First-principles data

Within PBEsol+DMFT, Mo1 Se1 Te1 in R3m, rhombohedral is found to have a highest long-lived on-site d-electron moment in the paramagnetic (PM) phase of 0.028 Bohr magnetons and a largest instantaneous d-shell magnetic moment of 1.780 Bohr magnetons.
Al1 Nb2 Sc1 in P4/mmm, tetragonal was studied in PBEsol+DMFT, where its highest long-lived on-site d-electron moment in the paramagnetic (PM) phase equals 0.104 Bohr magnetons, its largest instantaneous d-shell magnetic moment equals 1.754 Bohr magnetons and its QP mass enhancement equals 1.093.
Within PBEsol+DMFT, Zr6Cr3Ir2Pd in Cmmm is found to have a highest long-lived on-site d-electron moment in the paramagnetic (PM) phase of 1.374 Bohr magnetons, a largest instantaneous d-shell magnetic moment of 2.417 Bohr magnetons and a QP mass enhancement of 1.818.
TiPt2In in P4/mmm (on the lattice of ScPt2In) was studied in PBEsol+DMFT, where its highest long-lived on-site d-electron moment in the paramagnetic (PM) phase equals 0.200 Bohr magnetons, its largest instantaneous d-shell magnetic moment equals 1.565 Bohr magnetons and its QP mass enhancement equals 1.143.
Within PBEsol+DMFT, K2TlVSe4 in I-42m (-1% uniaxial strain along [001]) is found to have a highest long-lived on-site d-electron moment in the paramagnetic (PM) phase of 0.035 Bohr magnetons and a largest instantaneous d-shell magnetic moment of 1.738 Bohr magnetons.
Within PBEsol+DMFT, Nb1 Te2 in R3m, rhombohedral is found to have a highest long-lived on-site d-electron moment in the paramagnetic (PM) phase of 0.304 Bohr magnetons, a largest instantaneous d-shell magnetic moment of 1.761 Bohr magnetons and a QP mass enhancement of 1.197.
Co1 V1 in Pm-3m, cubic (using the VRu cell parameters) was studied in PBEsol+DMFT, where its highest long-lived on-site d-electron moment in the paramagnetic (PM) phase equals 1.023 Bohr magnetons, its largest instantaneous d-shell magnetic moment equals 2.086 Bohr magnetons and its QP mass enhancement equals 2.815.
Within PBEsol+DMFT, C4 Si2 V1 W1 in P3m1, trigonal is found to have a highest long-lived on-site d-electron moment in the paramagnetic (PM) phase of 0.083 Bohr magnetons, a largest instantaneous d-shell magnetic moment of 1.675 Bohr magnetons and a QP mass enhancement of 1.053.
Within PBEsol+DMFT, C15 ZrCo2 in Fd-3m (-0.8% uniaxial strain along [001]) is found to have a highest long-lived on-site d-electron moment in the paramagnetic (PM) phase of 0.231 Bohr magnetons, a largest instantaneous d-shell magnetic moment of 1.479 Bohr magnetons and a QP mass enhancement of 1.411.
La1 O6 Ru1 Sr2 in P-1, triclinic was studied in PBEsol+DMFT (remark: not the ground state), where its highest long-lived on-site d-electron moment in the paramagnetic (PM) phase equals 2.432 Bohr magnetons and its largest instantaneous d-shell magnetic moment equals 2.735 Bohr magnetons.
Within PBEsol+DMFT, Cu4 Ni1 Rh2 in I4/mmm, tetragonal (using the Rh2NiZn4 cell parameters) is found to have a highest long-lived on-site d-electron moment in the paramagnetic (PM) phase of 0.562 Bohr magnetons, a largest instantaneous d-shell magnetic moment of 1.168 Bohr magnetons and a QP mass enhancement of 1.696.
Hf1 In3 Ta2 Ti6 in Cmmm, orthorhombic was studied in PBEsol+DMFT, where its highest long-lived on-site d-electron moment in the paramagnetic (PM) phase equals 0.196 Bohr magnetons, its largest instantaneous d-shell magnetic moment equals 1.654 Bohr magnetons and its QP mass enhancement equals 1.143.